NbTa2Hf9O3 [P-3m1, trigonal], under uniaxial strain of -2.25% in the [0001] direction, other dimensions fixed by GGA-PBEsol => N(E) within ~0.4 eV of EF 0.671 states/eV per atom, strain energy 8.969 meV per atom, uniaxial stress σ (positive in tension) -7.367 GPa
Ga2Cu2ZrHf [P-6m2, hexagonal], uniaxially strained by +1% along [0001] by r²SCAN => N(E) within ~0.4 eV of EF 0.623 states/eV per atom, strain energy 0.248 meV per atom, uniaxial stress σ (positive in tension) 1.066 GPa
Nb2Si5C4Ge3 [R3m, rhombohedral], at p = 1 GPa by GFN1-xTB (tight binding) => N(E) within ~0.4 eV of EF 0.762 states/eV per atom
Al10Cu2NbTaTi2 [I4/mmm, tetragonal] by HISS => N(E) within ~0.4 eV of EF 0.425 states/eV per atom
FeMnSr3O7 [Cmcm, orthorhombic] by r2SCAN+rVV10 (remark: not the ground state) => N(E) within ~0.4 eV of EF 0.089 states/eV per atom, degree of spin polarisation around EF 86.27 %, largest single-site spin moment (m_max) 3.188 μ_B
Al12NiCo [P-1, triclinic], uniaxially strained by +1.2% along [001] by LAK => N(E) within ~0.4 eV of EF 0.374 states/eV per atom
Pt3Ta [Pmmn, orthorhombic], lattice fixed to that of TaAu3 by GGA-PBEsol => N(E) within ~0.4 eV of EF 0.623 states/eV per atom, isotropic shear modulus μ (Hill approximation) 56.65 GPa, VRH Young's modulus 152.6 GPa, ν (Hill average) 0.347, polycrystalline longitudinal elastic wave velocity vl 3.586 km s⁻¹, transverse wave speed cT in a polycrystalline solid 1.735 km s⁻¹
Nb2SeS [Cm, monoclinic], (001) plane strained biaxially by -2% by r²SCAN => N(E) within ~0.4 eV of EF 0.605 states/eV per atom, strain energy 14.80 meV per atom, mean in-plane stress σ∥ (positive = tensile) -6.896 GPa
W4BC [P2/c, monoclinic], (100) plane strained biaxially by +0.75% by r²SCAN => N(E) within ~0.4 eV of EF 0.420 states/eV per atom, strain energy 2.205 meV per atom, mean in-plane stress σ∥ (positive = tensile) 3.796 GPa
Hf8NiGe3 [P422], +3% shear strain between [100] and [001] by r²SCAN => N(E) within ~0.4 eV of EF 0.741 states/eV per atom, strain energy 4.262 meV per atom, shear stress component 2.479 GPa
Pt9Pd3Sc2Mg2 [Cm, monoclinic], Cm ordered phase, 42% dissimilar pairs by HISS => N(E) within ~0.4 eV of EF 0.581 states/eV per atom
PtW4S10 [C2/m, monoclinic] by mTASK => N(E) within ~0.4 eV of EF 0.225 states/eV per atom
SrPtGe [P213] by rMGGAC => N(E) within ~0.4 eV of EF 0.245 states/eV per atom
CoRh7 [I4/mmm, tetragonal] by r²SCAN => N(E) within ~0.4 eV of EF 1.211 states/eV per atom, isotropic shear modulus μ (Hill approximation) 154.6 GPa, VRH Young's modulus 388.4 GPa, largest single-site spin moment (m_max) 2.253 μ_B, ν (Hill average) 0.256, polycrystalline longitudinal elastic wave velocity vl 6.270 km s⁻¹
AgCrTeF2 [P4/mmm], spins up-up-down by SCAN+rVV10 => N(E) within ~0.4 eV of EF 0.225 states/eV per atom, degree of spin polarisation around EF 5.64 %, largest single-site spin moment (m_max) 3.297 μ_B
Zr3HfSTe7 [P3m1, trigonal], (0001) plane strained biaxially by -1.6% by MVS => N(E) within ~0.4 eV of EF 0.222 states/eV per atom
Al5TaTi6 [Cmmm, orthorhombic] by GGA-PBEsol => N(E) within ~0.4 eV of EF 0.875 states/eV per atom
Pd3CoTa8 [P4/mmm, tetragonal] by r²SCAN => N(E) within ~0.4 eV of EF 0.815 states/eV per atom
Ca2ZrPt7P3 [I-4m2] by SG4 => N(E) within ~0.4 eV of EF 0.348 states/eV per atom
AlIrCo3Ti3 [C2221, orthorhombic] by HSE => N(E) within ~0.4 eV of EF 0.267 states/eV per atom, degree of spin polarisation around EF 90.32 %, largest single-site spin moment (m_max) 1.701 μ_B
NiPdFe3Mn3 [Cmcm, orthorhombic] by MS-PBEl => N(E) within ~0.4 eV of EF 0.697 states/eV per atom, degree of spin polarisation around EF 33.96 %, largest single-site spin moment (m_max) 3.399 μ_B
Mo2WTaS8 [P3m1, trigonal] by HSE06+D3(BJ) => N(E) within ~0.4 eV of EF 0.149 states/eV per atom
MoSn4S10 [P-3m1] by rMS-RPBEl => N(E) within ~0.4 eV of EF 0.176 states/eV per atom
Ir6WMoGe8 [R3, rhombohedral], at p = 8 GPa by GGA-PBEsol => N(E) within ~0.4 eV of EF 0.525 states/eV per atom